{"compound": "YZnGaO4", "space_group": "R3m", "method": "HSE06", "calculated least direct gap [eV]": 4.27, "density [g/cm³]": 5.55, "energy above competing phases [meV/atom]": 42}
{"compound": "Ge2SiSe3", "space_group": "Cm", "method": "HSE06", "calculated least direct gap [eV]": 0.46}
{"compound": "HfO2", "space_group": "P4_2/m", "experiment": "HfO2 (phase not stated): smallest direct gap = 5.9 eV", "method": "HSE06", "calculated least direct gap [eV]": 6.42}
{"compound": "CaMn2Sb2", "space_group": "P-3m1", "method": "HSE06", "calculated least direct gap [eV]": 1.98, "density [g/cm³]": 4.82}
{"compound": "LuTeBr", "space_group": "Pmmn", "method": "HSE06", "calculated least direct gap [eV]": 2.02}
{"compound": "AuP", "space_group": "I41/acd", "method": "HSE06", "calculated least direct gap [eV]": 0.37}
{"compound": "Bi2O2(SeO3)", "space_group": "Cmc2_1", "method": "HSE06", "calculated least direct gap [eV]": 4.13}
{"compound": "BaCO3", "space_group": "R3m", "method": "PBE", "calculated least direct gap [eV]": 4.61}